Calculated properties

Within r2SCAN, CaMgIn6 (space group P4/mmm) is found to have an elastic constant C11 of 57.9 GPa, an elastic constant C12 of 34.0 GPa, an elastic constant C13 of 34.3 GPa, an elastic constant C33 of 66.6 GPa, an elastic constant C44 of 14.1 GPa and an elastic constant C66 of 5.4 GPa.
LiGe2VO6 (space group P21/c) was studied in r2SCAN+U, where its elastic constant C44 equals 57.9 GPa, its elastic constant C55 equals 50.0 GPa, its elastic constant C66 equals 71.8 GPa, its elastic constant C15 equals 5.1 GPa, its elastic constant C25 equals 13.5 GPa and its elastic constant C35 equals 9.0 GPa.